Calculated properties

- NaInGa2Br8 (P-3): r2SCAN+rVV10 conduction-band density-of-states effective mass 0.67 m_0, effective density of states at the conduction band edge at 300 K 1.4e+19 cm⁻³, ΔE to next CB 0.31 eV, hole effective mass 3.8 m_0, mh* (DOS) 11 m_0, Nv at 300 K 8.6e+20 cm⁻³
- monoclinic strontium tantalum oxynitride (Cc): r2SCAN ⟨q_Bader⟩(Sr) 1.60 e, ⟨q_Bader⟩(Ta) 2.82 e, ⟨q_Bader⟩(O) -1.38 e, ⟨q_Bader⟩(N) -1.66 e
- Au4AlSn5 (C2/m): r2SCAN width of the energy range where the principal components of Re ε differ in sign 0.00 eV, avg. Im ε_inter for λ from 800 to 2500 nm 59
- orthorhombic Li-Ca-Ag compound LiCa4Ag3 (Pmm2): r2SCAN spectral reflectance R(λ) at 450 nm 69 %, spectral reflectance R(λ) at 550 nm 74 %, spectral reflectance R(λ) at 633 nm 77 %, spectral reflectance R(λ) at 650 nm 78 %
- LaFeSi2 (P21/m): r2SCAN dNN(Fe–Si) 2.35 Å, dNN(La–Si) 3.06 Å
- monoclinic lanthanum tungsten molybdenum carbide La2WMoC3 (Cm): r2SCAN number of electrons in occupied 2p states per C atom 3.2, occupied C 2p band centre relative to EF -3.29 eV
- monoclinic Na2Ho2B2TeO10 (P21/c): r2SCAN number of electrons in occupied 5d states per Ho atom 1.2, Ho 5d-band center vs. VBM (occupied states) -2.79 eV, number of electrons in occupied 2p states per B atom 1.1, B 2p-band center vs. VBM (occupied states) -4.06 eV, number of electrons in occupied 5s states per Te atom 0.7, Te 5s-band center vs. VBM (occupied states) -9.49 eV
- langbeinite-type Cs2Mg2W3O12: r2SCAN conduction-band density-of-states effective mass 1.8 m_0, effective density of states at the conduction band edge at 300 K 6.2e+19 cm⁻³, ΔE to next CB 0.04 eV, hole effective mass 22 m_0, mh* (DOS) 19 m_0, Nv at 300 K 2e+21 cm⁻³